{"formula": "monoclinic AlNbO₄", "xc": "r²SCAN", "elastic-constant Debye temperature TD [K]": 642.9}
{"formula": "NaLiTa₂S₄", "sg": "P-3m1", "xc": "PBEsol", "elastic-constant Debye temperature TD [K]": 391.2}
{"formula": "In₅P₂Sb₃", "sg": "Imm2", "xc": "PBEsol", "elastic-constant Debye temperature TD [K]": 224.3}
{"formula": "La₂MoWN₆", "sg": "Pm", "xc": "SevenNet-l3i5 (machine-learned potential)", "remark": "doubtful", "elastic-constant Debye temperature TD [K]": 334.9}
{"formula": "TiGe₃Te₈", "sg": "P2", "xc": "MACE-MPA-0 (machine-learned potential)", "elastic-constant Debye temperature TD [K]": 138.4}
{"formula": "CdZnSn₂O₆", "sg": "R3", "xc": "PBEsol", "elastic-constant Debye temperature TD [K]": 366.2}
{"formula": "Ni₃S", "sg": "Cmcm", "xc": "PBEsol", "elastic-constant Debye temperature TD [K]": 418.6}
{"formula": "Sc₂O₂Se", "sg": "P-3m1", "xc": "AM05", "elastic-constant Debye temperature TD [K]": 540.2}
{"formula": "Cr₂Sn", "sg": "I4/mmm", "xc": "PBEsol", "elastic-constant Debye temperature TD [K]": 438.8}
{"formula": "K₄HClBr₂", "sg": "P2/m", "xc": "PBEsol", "elastic-constant Debye temperature TD [K]": 201.8}
{"formula": "NaBeP", "sg": "P-6m2", "xc": "PBEsol", "elastic-constant Debye temperature TD [K]": 529.8}
{"formula": "Ga₂B₃As₃Sb₂", "sg": "Imm2", "xc": "PET-MAD-S 1.6 (machine-learned potential)", "elastic-constant Debye temperature TD [K]": 419.8}